With HSE, we obtain for Ac2O7Zr2 (space group #227) a theoretical E_g (direct) of 5.74 eV, a theoretical band gap with SOC of 5.56 eV and a theoretical direct band gap with SOC of 5.56 eV.
Calculations on C12H8O4N2 (space group P-1) with HSE yield a theoretical E_g (direct) of 3.49 eV and a theoretical band gap with SOC of 3.36 eV.
With GW (G0W0 from r2SCAN), we obtain for O6Ti2V (space group #136) a theoretical E_g (direct) of 1.54 eV, a theoretical band gap with SOC of 1.52 eV, a quasiparticle renormalization factor Z at the VBM of 0.67 and a QP renormalization factor Z_CBM of 0.69.
With r2SCAN+rVV10, we obtain for C16H12CoN8 (space group P-1) a theoretical E_g (direct) of 1.45 eV.
Calculations on InNa2Se4Tl (space group #82) with HSE yield a theoretical E_g (direct) of 1.85 eV, a theoretical band gap with SOC of 1.79 eV and a theoretical direct band gap with SOC of 1.79 eV.
With HSE, we obtain for CuInAt4 (space group I-4) a theoretical E_g (direct) of 1.61 eV, a theoretical band gap with SOC of 0.78 eV and a theoretical direct band gap with SOC of 0.78 eV.
Calculations on Cs2NaIrF6 (space group R-3m) with HSE yield a theoretical E_g (direct) of 4.75 eV, a theoretical band gap with SOC of 4.42 eV and a theoretical direct band gap with SOC of 4.42 eV.
Calculations on Br2DyGdS2 (space group #25) with r2SCAN+rVV10 (remark: 4f levels left out) yield a theoretical E_g (direct) of 3.11 eV.
With HSE, we obtain for Cs2H6NaRh (space group #164) a theoretical E_g (direct) of 4.44 eV, a theoretical band gap with SOC of 4.29 eV and a theoretical direct band gap with SOC of 4.36 eV.
Calculations on CdF3Li (space group #182) with HSE yield a theoretical E_g (direct) of 6.27 eV and a theoretical band gap with SOC of 5.97 eV.
With HSE, we obtain for KTl2UBr6 (space group R3) a theoretical E_g (direct) of 3.07 eV.
Calculations on C8H5BrO4 (space group #2) with HSE yield a theoretical E_g (direct) of 4.13 eV and a theoretical band gap with SOC of 4.03 eV.
Calculations on Bi2MgSe4 (space group #227) with HSE yield a theoretical E_g (direct) of 2.38 eV, a theoretical band gap with SOC of 1.37 eV and a theoretical direct band gap with SOC of 1.84 eV.
Calculations on Eu5O12Ru2 (space group #12) with HSE yield a theoretical E_g (direct) of 2.10 eV.
Calculations on CrCsF6K2 (space group #14) with HSE yield a theoretical E_g (direct) of 6.01 eV.
Calculations on CeCs3Dy3Se8 (space group #166) with HSE (remark: 4f levels left out) yield a theoretical E_g (direct) of 1.99 eV.